[MACE-MPA-0 (machine-learned potential)] ordered CuGa0.5Al0.5S2 (Ama2): formation energy per atom = -0.7 eV atom⁻¹
[PBE0@PBE] indium monoselenide, sheet, +1.6% uniaxial strain along the shortest lattice vector: electron affinity χ = 4.0 eV
[DFT (r2SCAN)] ordered TiNi2Al0.5Ga0.5 (P4/mmm): lowest optical-branch frequency at the BZ center (negative for an imaginary mode) = 91.12 cm⁻¹
[DFT (r2SCAN)] CoPtGa8 (Cmmm): computed electronic band gap = 0.0 eV